First-principles data

Compound  Symmetry  Method  Remark  Direction-averaged hole mass m_h (harmonic mean) [m₀]
MgNaAsO4  I-4, tetragonal  r²SCAN  doubtful  5.910